Simulation summary

CrGdB₄ (space group Pbam); PBEsol+DMFT at 600 K, paramagnetic; maximum root-mean-square z component of the instantaneous local moment in DMFT 1.99 μB; maximum single-axis long-lived local moment of the paramagnetic phase from DMFT 0.43 μB; paramagnetic bandgap Eg calculated with DMFT 0.0 eV
AlRu2O6 (space group P321); r²SCAN+DMFT at 600 K, paramagnetic; maximum root-mean-square z component of the instantaneous local moment in DMFT 1.95 μB; maximum single-axis long-lived local moment of the paramagnetic phase from DMFT 1.13 μB; band gap of the paramagnetic state from DMFT 0.0 eV